{"compound": "Ba2IrO3", "space_group": "Immm", "method": "PBEsol", "electronic DOS in a window of about ±0.2 eV centered on the Fermi energy [states/eV per atom]": 0.256}